Ga2LaI5 (P21/m) by r²SCAN+rVV10 => me* 2.98 m0
FeVP (F-43m) by PBE, averaged at 300 K => ⟨mh*⟩ 1.09 m0
FePTe (P21/c) by r²SCAN (remark: without LO-TO splitting) => highest Γ-point phonon frequency 424 1/cm
B2 InY by r²SCAN => magnetic moment per atom 0.0 μB per atom
TlYC2O6 (R-3) by r²SCAN => calculated direct band gap 4.72 eV
VNiCs2I6 (Fm-3m) by r²SCAN+U => formation energy from the elements -1.0 eV per atom
NbTaO2Cl4 (C2) by HSE => calculated direct band gap 1.80 eV
alpha-aluminum trifluoride (R-3c) by r²SCAN => crystal density 3.22 g/cm^3, energy above the convex hull of competing phases -3820 meV/atom [measured: density = 3.1 g/cm³ (trigonal)]
BiTlO2 (Pm) by HSE => magnetic moment per atom 0.0 μB per atom
Bi2Pd3Te2 (P-3m1) by GGA-PBEsol => phonon-limited resistivity along the most conductive direction at 300 K 15.55 μΩ cm, ratio of the largest to the smallest principal resistivity 1.81, phonon-limited electrical resistivity at 77 K from the Ziman formula 3.86 μΩ cm, temperature coefficient of the phonon-limited resistivity at 300 K 0.34 % per K, Drude relaxation time at 300 K 9.2 fs, unscreened plasma energy ħω_p calculated with the PBEsol functional 5.39 eV
Cd2HgS3 (P3m1) by r²SCAN+rVV10 => magnetic moment per atom 0.0 μB per atom
AlCuNi2 (Fm-3m) by r²SCAN => square root of the Fermi-surface average of v_F² 5.68 10⁵ m/s
AgNbMoO6 (P21), gap: G0W0, wavelength: 589, thickness: 500 by r²SCAN with independent particles and G0W0's gap, at 589 nm => refractive index n at 589 nm (below the direct band gap) 2.48, double refraction at 589 nm (if that is longer than the direct-gap wavelength) 0.166
KSbO2 (C2/c) by HSE => formation energy from the elements -1.5 eV per atom
NbPmO4 (C2/c) by HSE (remark: 4f levels left out) => calculated bandgap energy 5.3 eV
LaZn2In2 (I4/mmm) by r²SCAN => maximum phonon frequency ω_max at the Gamma point (no NAC) 230 1/cm, lowest optic-mode frequency ω_opt,min 75 1/cm, vibrational frequency of lanthanum moving in phase with its own copies 74 1/cm